Simulation summary

Task: estimate the r²SCAN result for an O atom (neighbours Zn at 1.99 Å (which has 4 O), In at 2.12 Å (4 O), In at 2.13 Å (6 O), In at 2.45 Å (6 O); 3.62 Å from the defect) at an O vacancy holding one H (charge 0; as H on metal; the missing O was bonded to 3 In and 1 Ga; nearest metals In at 2.0 Å, Ga at 2.1 Å, In at 2.2 Å, In at 2.3 Å and Zn at 3.2 Å) in a-In–Ga–Zn–O with cation ratio In:Ga:Zn = 3:1:2 (remark: a learned potential made the glass; it may ionize in a larger cell; this form is never the stable one in HSE06).
Answer: site-projected s spin magnetisation (PAW sphere) 0.007 electrons and spin-up minus spin-down p occupancy of the atom's PAW sphere 0.084 electrons